tetragonal SiTe$_{3}$ [I4/mcm] by r²SCAN+rVV10 => crystal density 4.83 g/cc, E$_{hull}$ (compound itself excluded from the hull) 278 meV per atom, cohesive energy E$_{c}$ 2.87 eV atom⁻¹, electronic DOS g(E$_{F}$) 0.49 per eV per atom
monoclinic Zn$_{2}$PdIrS$_{5}$ [Pm] by r²SCAN+rVV10 => ΔH$_{f}$ -0.6 eV atom⁻¹
monoclinic AlGe$_{5}$Bi$_{2}$ [Cm] by r²SCAN+rVV10 => atomic volume 25 Å3/atom
monoclinic Sc$_{2}$NiCu [P2$_{1}$/m] by r2SCAN meta-GGA => compression modulus 96 GPa
orthorhombic GeS [Pnma] by r2SCAN meta-GGA => crystal density 3.93 g/cc, E$_{hull}$ (compound itself excluded from the hull) 44 meV per atom, cohesive energy E$_{c}$ 3.67 eV atom⁻¹ [observed: density = 4.24 g/cm³ (orthorhombic), cohesive energy = 715 kJ/mol (heats of formation)]
tetragonal CsBiMoSe$_{5}$ [P4/nmm] by r2SCAN meta-GGA => atomic volume 30 Å3/atom
monoclinic LiGeSe [C2/c] by r²SCAN+rVV10 => crystal density 4.04 g/cc, E$_{hull}$ (compound itself excluded from the hull) 69 meV per atom, cohesive energy E$_{c}$ 3.54 eV atom⁻¹, electronic DOS g(E$_{F}$) 0.01 per eV per atom
trigonal antimony(III) selenide [P31m] by HSE06 hybrid DFT => calculated E$_{g}$^dir 1.38 eV, calculated band gap including spin-orbit coupling 1.18 eV [observed: Sb2Se3 (orthorhombic, Pnma): smallest direct gap = 1.17 eV (298 K); Sb2Se3 (phase not stated): band gap = 1.2 eV (direct, approximate value)]
orthorhombic tin(IV) nitride [Cmmm] by r²SCAN+rVV10 => crystal density 7.40 g/cc, cohesive energy E$_{c}$ 3.86 eV atom⁻¹, electronic DOS g(E$_{F}$) 0.066 per eV per atom [observed: Sn3N4 (γ, spinel, Fd-3m): density = 7.42 g/cm³]
monoclinic Ir$_{2}$O$_{3}$F [P2$_{1}$] by r2SCAN meta-GGA => magnetic moment 0.1 μB per atom
MnCoNi2Si2 [P-3m1] by r2SCAN meta-GGA => crystal density 7.09 g/cc, E$_{hull}$ (compound itself excluded from the hull) 42 meV per atom, cohesive energy E$_{c}$ 4.91 eV atom⁻¹, electronic DOS g(E$_{F}$) 0.33 per eV per atom
trigonal ZrMnBe$_{2}$B$_{2}$ [P$\bar{3}$m1], (01$\bar{1}$1) surface plane by r2SCAN meta-GGA => E$_{vac}$ − E$_{F}$ 4.0 eV